Simulation summary

We ran DFT-r2SCAN on a Ga atom (neighbours O at 1.84, 1.86 and 1.89 Å; H at 1.81 Å; nearest metal Ga at 2.73 Å; 1.75 Å from the defect) at an O vacancy holding one H (charge 0; as H on metal; the missing O was bonded to 3 Ga; nearest metals Ga at 1.7 Å, Ga at 1.8 Å, Ga at 1.9 Å, Ga at 3.3 Å and Ga at 3.3 Å) in a-Ga₂O₃ (remark: a learned potential made the glass; this form is never the stable one in HSE06) and found that its net s spin on the atom (in its PAW sphere) is 0.017 electrons, its net p spin on the atom (in its PAW sphere) is 0.020 electrons and its net d spin on the atom (in its PAW sphere) is 0.013 electrons.
We ran DFT-PBEsol on the band of the bend of CH bonded to two C and Hf (mixed with the C-C stretch of CH bonded to two C and Hf; the highest in wavenumber of 5 such; 2 modes per cell) at the reacting site before the step O-H* + O-Hf(C5H5)(NMe2)2* → (O)2Hf(C5H5)(NMe2)* + HNMe2 (earlier: HfCp(NMe2)3 binds at O-H and loses NMe2 as HNMe2) on amorphous SiO2 with 4.1 OH per nm² (1.5 nm² cell) (remark: not checked against measurements; one small patch, and a learned potential made the glass) and found that its infrared intensity (per cell, field normal to the surface) is 0.8 km/mol.
When an isolated neutral Na–Sc atom pair (lowest potential curve found, separated-atom asymptote set to zero) is calculated with scalar-relativistic Hartree-Fock (remark: not checked against measurements), the interaction energy (0.4 Å apart) is 1064.2 eV, the interaction energy (0.45 Å apart) is 770.6 eV, the interaction energy (0.5 Å apart) is 561.8 eV, the interaction energy (0.6 Å apart) is 316.8 eV, the interaction energy (0.7 Å apart) is 194.1 eV and the interaction energy (0.8 Å apart) is 128.4 eV.
We ran harmonic transition-state theory on rev-vdW-DF2 on the step in which adsorbed NH₃ and adsorbed Cl react to give adsorbed NH₂ and adsorbed HCl on Ir(111) (remark: this method missed its lab check on barriers) and found that its log10 of the forward rate constant in s⁻¹ (200 °C, per site at unit coverages) is -5.9, its log10 of the forward rate constant in s⁻¹ (300 °C, per site at unit coverages) is -2.7, its log10 of the forward rate constant in s⁻¹ (400 °C, per site at unit coverages) is -0.5 and its log10 of the backward rate constant in s⁻¹ (300 °C, per site at unit coverages) is 8.5.
When CH₃NH on Co/Si-terminated CoSi₂(110) is calculated with rev-vdW-DF2, the net Bader charge on the adsorbate is -0.77 e, the work function change on adsorption (one adsorbate per 1.21 nm²) is -0.55 eV and the highest harmonic wavenumber of the adsorbate is 3271 cm-1.
We ran r2SCAN on PBEsol geometries on Cu on Ru's site at the basal ⟨a⟩ edge dislocation in Ru (P63/mmc) (Burgers vector 1/3⟨11-20⟩, line along ⟨1-100⟩, glide plane (0001), one defect per 9.3 Å of line) (remark: this method missed its lab check in other metals) and found that its binding energy to the dislocation (positive if they attract) is 0.91 eV.
When the reaction C6H6* → cyclo[CCHCHCHCHCH]* + H* on Si-terminated tetragonal WSi2(112) is calculated with rev-vdW-DF2 (remark: this method missed its lab check), the activation barrier from the adsorbed reactant is 1.36 eV and the energy of the transition state relative to the gas-phase reactant is 0.37 eV.
We ran PBEsol on r2SCAN geometries on interstitial carbon atom at an I₂-type stacking fault on (0001) in Re (rhenium) (#194) (remark: not checked against measurements) and found that its segregation energy (on the lowest site in the fault, negative if bound) is -0.004 eV.
We ran transition-state theory on r2SCAN-D4//PBE0-D3(BJ) on the gas-phase reaction TaCl4(OiPr) → TaHCl4 + Me2CO (remark: not checked against measurements; the saddle lies below the separated products; a structure keeps a stray imaginary mode) and found that its log10 of the high-pressure rate constant in s⁻¹ (200 °C) is -5.0, its log10 of the high-pressure rate constant in s⁻¹ (300 °C) is -1.8 and its log10 of the high-pressure rate constant in s⁻¹ (400 °C) is 0.4.
When a polar o-phase (Pca21) ZrO₂ (011) film with 8 layers of metal ions and vacuum on both sides (P ∥ c, 4 H₂O(ads) per face, 38 Å² cell) is calculated with r2SCAN+rVV10 (remark: not checked against measurements), the mean cation Bader charge in cation layer 1 (counted from the polarization's positive face) is 2.68 e, the mean cation Bader charge in cation layer 2 (counted from the polarization's positive face) is 2.69 e, the mean cation Bader charge in cation layer 3 (counted from the polarization's positive face) is 2.68 e, the mean cation Bader charge in cation layer 4 (counted from the polarization's positive face) is 2.68 e, the mean cation Bader charge in cation layer 5 (counted from the polarization's positive face) is 2.68 e and the mean cation Bader charge in cation layer 6 (counted from the polarization's positive face) is 2.68 e.
When an O atom (bonded to 1 In and 2 Zn; 3.96 Å from the defect) at interstitial H (charge -1; as a hydroxyl; nearest metals Zn at 2.4 Å, Zn at 2.5 Å, Zn at 2.6 Å, In at 3.1 Å and Ga at 3.3 Å) in reduced-density amorphous InGaZnO₄ (ρ = 5.24 g cm⁻³) is calculated with LAK on r2SCAN geometries (remark: such values missed their lab check; a learned potential made the glass; metals trap two of the electrons, and in HSE06 such forms are almost never as stable as charge +1; includes a lasting rearrangement of the glass), the quadrupole coupling C_Q of ¹⁷O is 4.55 MHz.
We ran r2SCAN+rVV10 on O-deficient, Zn-doped monoclinic ZrO₂ (P21/c), 3.12% of cation sites holding Zn and 1.56% of O sites empty for charge neutrality (fully relaxed Zr₃₁ZnO₆₃ supercell, one special quasi-random structure) (remark: not checked against measurements) and found that its mean optical permittivity is 4.84.
When Al substituting for Ru at the coincidence interface of RuAl(110) with Ti-terminated TiN(111) (substituting on the most open Ru site, one antisite atom per 1.64 nm², matched at 13:21 surface cells, rotated by 11.3°, TiN strained by 1.7% and -1.2%) is calculated with DFT-r2SCAN (remark: not checked against measurements; an idealized interface, with no sites tried inside the TiN), the segregation energy from a substitutional site in bulk RuAl (negative if bound) is 0.44 eV.
When AlNiZr (#189) (r2SCAN lattice parameters and atomic positions) is calculated with PBEsol + Boltzmann transport with a constant relaxation time (remark: the same calculation in r2SCAN missed its lab check on Hall coefficients for a constant mean free path; so anisotropic that a polycrystal's value can lie far from the mean), the ordinary weak-field Hall coefficient at 295 K (negative if electron-like) (field along a) is -2.83 ×10⁻¹⁰ m³/C, the ordinary weak-field Hall coefficient at 295 K (negative if electron-like) (field along c) is 38.9 ×10⁻¹⁰ m³/C and the ordinary weak-field Hall coefficient at 295 K (negative if electron-like) (averaged over directions) is 11.1 ×10⁻¹⁰ m³/C.
We ran LAK on r2SCAN geometries on a Ga atom (bonded to 4 O; 3.85 Å from the defect) at an O vacancy holding one H (charge -1; as H on metal; the missing O was bonded to 4 Zn; nearest metals Zn at 1.5 Å, Zn at 1.7 Å, In at 2.1 Å, Zn at 2.7 Å and Zn at 3.3 Å) in amorphous phase of In-Ga-Zn-O with 1:1:4 cation stoichiometry (remark: such values missed their lab check; a learned potential made the glass; it may ionize in a larger cell; metals trap two of the electrons, and in HSE06 such forms are almost never as stable as charge +1) and found that its quadrupole coupling C_Q of ⁷¹Ga is -13.8 MHz.
When MoOCl4 adsorbed on chlorinated monoclinic HfO2(-111), with 2.3 terminal Cl and 6.9 bridging Cl per nm² (1.31 nm² cell) is calculated with transition-state theory on rev-vdW-DF2//r2SCAN+rVV10 (remark: not checked against measurements; includes the strain of a crowded layer), the Arrhenius activation energy of molecular desorption (250 °C) is 0.41 eV, the log10 of the rate constant of molecular desorption in s⁻¹ (150 °C) is 12.0 and the log10 of the rate constant of molecular desorption in s⁻¹ (250 °C) is 12.9.